Crystal & Space group & System & Method & Remark & Result \\
\hline
rhombohedral potassium mercury phosphide K$_{4}$HgP$_{2}$ (11$\bar{2}$0) surface & R$\bar{3}$m & 8.4 Å thick & DFT (r2SCAN) & - & average nearest-neighbor distance ⟨d$_{NN}$⟩ 2.844 Å; film thickness (nucleus to nucleus) 5.638 Å; minimum interatomic distance 2.388 Å \\
tetragonal intermetallic TaPt$_{8}$ (110) surface & I4/mmm & 17.7 Å thick & hybrid DFT (HSE06) & doubtful: it includes the strain energy of another functional's geometry & surface energy 1.86 J/m2 \\
hexagonal intermetallic SrPd$_{3}$Au$_{2}$ & P6/mmm & neutral palladium interstitial, relative to the pure elements, supercell of 36 atoms & hybrid DFT (HSE06) & doubtful: it includes the strain energy of another functional's geometry & defect formation enthalpy ΔH$_{f}$ 0.35 eV \\
In2SnTe & I-42d & neutral Sn-on-Te antisite, 32-atom cell, from the pure elements & DFT (r2SCAN) & doubtful & defect formation enthalpy ΔH$_{f}$ 1.39 eV \\
Pt2AuAg3 & P-3m1 & (0001) surface, 7.1 Å film & hybrid DFT (HSE06) & doubtful & E$_{vac}$ − E$_{F}$ 4.80 eV \\
tetragonal rubidium nickel oxide Rb$_{3}$NiO$_{2}$ (100) surface & P4$_{2}$/mnm & 6.2 Å thick & DFT (PBEsol) & - & E$_{vac}$ − E$_{F}$ 1.79 eV \\
monoclinic intermetallic La$_{3}$Rh$_{4}$Ga$_{2}$ & C2/m & neutral lanthanum interstitial, calculated in a cell of 27 atoms & r2SCAN+SOC & - & electronic density of states near the Fermi level (within about 0.4 eV) 0.600 states/eV per atom \\
orthorhombic tin zinc oxide Sn$_{2}$ZnO$_{3}$ & Pmn2$_{1}$ & neutral zinc monovacancy, relative to the pure elements, supercell of 24 atoms & r2SCAN+rVV10 & - & defect formation enthalpy ΔH$_{f}$ 2.54 eV \\
tetragonal manganese gallium germanide Mn$_{2}$GaGe & I4mm & - & DFT (PBEsol) & - & computed band gap 0.00 eV \\
tetragonal magnesium lanthanum rhodium germanide MgLaRhGe$_{2}$ & I$\bar{4}$m2 & - & AM05+SOC & - & electronic density of states near the Fermi level (within about 0.4 eV) 0.537 states/eV per atom \\
In2Al2PSb3 & P-4m2 & Ge substituting for P, 1 in 4 & DFT (r2SCAN) & - & unit-cell parameter a 4.377 Å; unit-cell parameter c 12.54 Å; average distance from the dopant site to its 4 nearest neighbors 2.617 Å; relative change in volume per atom 0.620 % \\
trigonal manganese aluminum oxide Mn$_{2}$AlO$_{6}$ (10$\bar{1}$0) surface & P$\bar{3}$1m & 16.3 Å thick & r2SCAN+rVV10 & - & electronic density of states near the Fermi level (within about 0.2 eV) 0.392 states/eV per atom; spin polarisation in the vicinity of the Fermi level 99.96 %; maximum site-projected spin moment 2.488 μB \\